Simulation summary

Crystal; Symmetry; Method; Unit-cell parameter a [Å]; c-axis length [Å]; Crystal density [g/cm3]; Mean nearest-neighbour distance [Å]; Minimum first-shell distance around Y [Å]; Longest Y–X distance (X = first-shell neighbor) [Å]
YScAlN3; No. 156; LDA; 3.157; 7.651; 5.102; 2.194; 2.326; 2.327